Computed values

[r2SCAN+rVV10] HfO2:Gd (Pca2₁, 6.25% cation-site substitution, 1.56% of O sites vacant for charge balance), (111) film, +1% biaxial strain, Hf30Gd2O63 SQS cell, homogeneous polarization switching with polar and spacer layers interchanged (remark: not checked against measurements; another path to the same state is lower): polarization switching barrier = 85.5 meV per formula unit
[DFT (r2SCAN)] Hf0.5Zr0.5O2:Ca (Pca2₁, 6.25% cation-site substitution, 3.12% of O sites vacant for charge balance), (001) film under -2% biaxial strain, one quasirandom Hf15Zr15Ca2O62 supercell, lowest of the unconstrained polarization-reversal paths found, 32 f.u. reversed (remark: not checked against measurements; the path passes a structure below both polar states): polarization switching barrier = 18.2 meV per formula unit
[HSE06 on r2SCAN+rVV10 geometries] wurtzite-structure GaN containing 12.5 at.% lithium and 12.5 at.% phosphorus relative to total cations, zero external stress, single Ga36Li6P6N48 SQS cell, lowest-lying free (unconstrained) switching path found, 48-f.u. cell (remark: not checked against measurements): polarization switching barrier = 86.8 meV per formula unit
[DFT (r2SCAN)] HfO2:In (Pca2₁, 6.25% cation-site substitution, 1.56% of O sites vacant for charge balance), (111) film under 0% biaxial strain, one quasirandom Hf30In2O63 supercell, lowest of the unconstrained polarization-reversal paths found, 32 f.u. reversed (remark: not checked against measurements): polarization switching barrier = 55.5 meV per formula unit
[DFT-PBEsol] polar orthorhombic (Pca21) ZrO2 with Ba on 6.25% of the cation sites and compensating vacancies on 3.12% of the O sites, (001) film at -2% biaxial strain, one quasi-random Zr30Ba2O62 cell, uniform polarization reversal with oxygen crossing the cation planes, through Pbcm (remark: not checked against measurements): polarization switching barrier = 104.8 meV per formula unit, energy of the switched state referenced to the as-built state, dopants staying on the same sites = 0.1 meV per formula unit, Ps along c (ΔP/2) = 57.9 μC/cm2
[HSE06 on r2SCAN+rVV10 geometries] Hf0.5Zr0.5O2 in the polar orthorhombic phase (space group Pca2_1, No. 29) with uncompensated V_O on 1.56% of O sites, (001) film under +2% biaxial strain, one quasirandom Hf16Zr16O63 supercell, lowest of the unconstrained polarization-reversal paths found, 32 f.u. reversed (remark: not checked against measurements; the path passes a structure below both polar states; the saddle is unconfirmed; a path that begins at a vacancy wasn't tried): polarization switching barrier = 2.9 meV per formula unit
[DFT (LDA)] wurtzite AlN with Mg on 16.7% of the cation sites and Si on 16.7% of the cation sites, (0001) film at -1% biaxial strain, one quasi-random Al32Mg8Si8N48 cell, uniform polarization reversal through the layered hexagonal structure (remark: not checked against measurements): polarization switching barrier = 475.9 meV per formula unit, energy of the switched state referenced to the as-built state, dopants staying on the same sites = 0.6 meV per formula unit, Ps along c (ΔP/2) = 140.6 μC/cm2
[r2SCAN+rVV10] Hf0.5Zr0.5O2:Ba (Pca2₁, 3.12% cation-site substitution, 1.56% of O sites vacant for charge balance), (111) layer under equibiaxial strain of -2%, one Zr16Hf15BaO63 special quasi-random cell, domain-wall-free switching through Pbcm with oxygen displaced across the cation layers (remark: not checked against measurements): polarization switching barrier = 124.7 meV per formula unit, energy of the switched state referenced to the as-built state, dopants staying on the same sites = -4.9 meV per formula unit, Ps along c (ΔP/2) = 61.5 μC/cm2, out-of-plane component of the spontaneous polarization (Ps) = 36.6 μC/cm2
[DFT (r2SCAN)] polar Pca2₁ phase of ZrO2 with 3.12 cat.% Ba and 6.25 cat.% Ta, zero stress, single Zr29Ta2BaO64 SQS cell, homogeneous polarization switching with polar and spacer layers interchanged (remark: not checked against measurements): polarization switching barrier = 34.9 meV per formula unit, energy of the switched state referenced to the as-built state, dopants staying on the same sites = -0.1 meV per formula unit, Ps along c (ΔP/2) = 51.0 μC/cm2